C dangling bond (backed by three Si) near the interface of nitrided SiO2 on 4H-SiC(11-20), site 0.8 Å into 4H-SiC from slab interface 1 by HSE06 (remark: one site in one model; this method failed its lab check) => (0/-1) charge transition level above the VBM of 4H-SiC 1.62 eV, thermodynamic charge-transition level ε(0/-1) below the conduction-band minimum of 4H-SiC 1.52 eV, (0/-1) charge transition level above the VBM of amorphous SiO$_2$ 4.15 eV, energy from the 0/-1 transition level up to the amorphous SiO$_2$ CBM 3.32 eV